Calculated properties

[r2SCAN+rVV10] trigonal Ca(OH)2 (0001) grown on 1L WS2 (remark: an idealized interface; this method failed its lab check): static (relaxed-ion) inverse interfacial capacitance = 9.0 m²/F, interface contribution to EOT (relaxed ions) = 3.1 Å
[r2SCAN+rVV10] tetragonal HfO2 (101) grown on 1L HfS2 (remark: it rests on a soft mode; an idealized interface; this method failed its lab check): static (relaxed-ion) inverse interfacial capacitance = 5.3 m²/F, interface contribution to EOT (relaxed ions) = 1.8 Å
[r2SCAN+rVV10] tetragonal Zr3GeO8 (101) grown on cubic Au (111) (remark: an idealized interface; this method failed its lab check): static (relaxed-ion) inverse interfacial capacitance = 2.4 m²/F, interface contribution to EOT (relaxed ions) = 0.8 Å
[r2SCAN+rVV10] orthorhombic SrHfO3 (010) grown on hexagonal WC (10-10) (remark: an idealized interface; this method failed its lab check): static (relaxed-ion) inverse interfacial capacitance = -0.6 m²/F, interface contribution to EOT (relaxed ions) = -0.2 Å